{"formula": "(010)-oriented orthorhombic GaSc4N5 surface", "sg": "Immm", "case": "8.9 Å film", "xc": "DFT-HSE06", "mean nearest-neighbor separation [Å]": 2.166, "z_max − z_min of the slab's atomic positions [Å]": 6.760, "minimum nearest-neighbour distance [Å]": 2.126}
{"formula": "Au4Si", "case": "(110)-cut slab, about 8 Å thick, with Cd for the outermost Au", "xc": "DFT-PBEsol", "mean nearest-neighbor separation [Å]": 2.496, "out-of-plane distance between the outermost atoms [Å]": 7.484, "nearest-neighbour distance from a substitution site to the rest of the slab [Å]": 2.755}